Simulation summary

Fe<sub>3</sub>(H<sub>2</sub>)<sub>4</sub>(PO<sub>4</sub>)<sub>2</sub> [P-1] by r2SCAN+rVV10 => net magnetic moment μ 0.20 Bohr magnetons per atom
NaPbMoF<sub>6</sub> [P-31c] by r2SCAN+U => volume per atom 16.0 Å³ per atom
BiSnIrO<sub>6</sub> [P-31c] by DFT-r2SCAN => net magnetic moment μ 0.22 Bohr magnetons per atom
Zr4Ga3Al [Pmm2] by DFT-r2SCAN => C11 205 GPa, C12 103 GPa, C13 46.2 GPa, C22 162 GPa, C23 70.3 GPa, C33 273 GPa
RhPd3Cu2 [P4/mmm] by DFT-r2SCAN => ΔH<sub>f</sub> -0.04 eV per atom
ZrNiRhAl [F-43m] by DFT-r2SCAN => volume-normalised absorption cross-section of a small spherical particle in water over 400–700 nm 11 μm²/μm³, volume-normalised absorption cross-section of a small spherical particle in water over 700–1350 nm 7.3 μm²/μm³
ScRhIrGa [Pmmm] by DFT-r2SCAN => shear modulus G 77.6 GPa, tensile modulus 205 GPa, ν 0.32, crystallographic density D<sub>x</sub> 11.4 g cm⁻³, hydrostatic bulk modulus 193 GPa, elastic anisotropy (universal index) 0.67
YRuF<sub>6</sub> [R-3] by r2SCAN shifted to the HSE06 gap => n(E ⊥ c) at 589 nm 1.55, index of refraction along c at a wavelength of 589 nm 1.57
CH<sub>3</sub>Cl [Cmc2<sub>1</sub>] by r2SCAN+rVV10 => per-atom electron population of the occupied C(2p) states 3.3, occupied C 2p band center relative to the valence band maximum -4.06 eV, per-atom electron population of the occupied H(1s) states 0.7, occupied H 1s band center relative to the valence band maximum -5.16 eV, per-atom electron population of the occupied Cl(3p) states 5.2, occupied Cl 3p band center relative to the valence band maximum -1.46 eV
C22H42N4NiO6 [P-1] by r2SCAN+rVV10 => distance to the convex hull 79 meV per atom, atomization energy per atom 4.45 eV per atom, crystallographic density D<sub>x</sub> 1.50 g cm⁻³
Sr6Ag3Fe5O10Se4 [C222] by DFT-r2SCAN => magnetic polarization J 0.080 T, spin polarization ratio at the Fermi level -27 %
ordered Hf<sub>2</sub>NiAs<sub>0.5</sub>P<sub>0.5</sub> [Pm] by DFT-r2SCAN => unscreened Drude plasma energy 3.04 eV, lowest unscreened intraband plasma energy over electric-field directions 1.88 eV, position of the lowest plasmon resonance 18.94 eV, solar absorptance at zero transmittance 49 %, luminous transmittance of a 10 nm thick film 34 %, spectral width of the hyperbolic regime 0.00 eV